{"compound": "KNaPH", "space_group": "P3m1", "system": "(11-20) surface, 7.4 Å film", "method": "LDA", "remark": "doubtful: it includes the strain energy of another functional's geometry", "specific surface energy [J/m2]": 0.40}
{"compound": "rubidium gold selenide RbAuSe", "space_group": "Cmcm, no. 63", "system": "(100)-oriented surface, film 10.1 angstroms in thickness", "method": "LDA", "ionization potential [eV]": 4.07}
{"compound": "sinoite (disilicon dinitride oxide)", "system": "Ir atom occupying a Si lattice site (IrSi), site fraction 1/24", "method": "PBEsol", "remark": "doubtful: the cell isn't fully relaxed", "net spin magnetic moment per cell [μB]": 1, "maximum local spin moment [μB]": 0.395}
{"compound": "Sb4SeS2Te3", "space_group": "Cm, no. 8", "method": "rev-vdW-DF2", "atomic volume [Å³ per atom]": 28.7}
{"compound": "Mn-Au-Zn compound MnAu2Zn", "space_group": "Fm-3m, no. 225", "system": "(110)-oriented surface, film 8.9 angstroms in thickness", "method": "r²SCAN+rVV10", "magnetization M [μ_B/atom]": 1.13}
{"compound": "Ta2AuAl", "space_group": "P4/mmm", "method": "PBEsol", "computed band-gap energy [eV]": 0.00}
{"compound": "Sc-Pt-Ga compound ScPtGa", "space_group": "Pnma, no. 62", "system": "(010)-oriented surface, film 4.3 angstroms in thickness", "method": "HISS+SOC", "remark": "doubtful: it includes the strain energy of another functional's geometry", "specific surface energy [J/m2]": 1.77}
{"compound": "Ba2Sr4Te5S", "space_group": "P-1, no. 2", "method": "PBEsol", "harmonic average of the effective mass of holes over crystal directions [m0]": 0.371, "G_H [GPa]": 21.32, "modulus of elasticity (Hill average) [GPa]": 53.40, "highest zone-center phonon frequency of the computed cell [cm-1]": 183.6, "formation energy referenced to the C2/c phases of BaSr2S3 and BaSr2Te3 [meV/atom]": 24.50, "Poisson's ratio (Hill)": 0.252}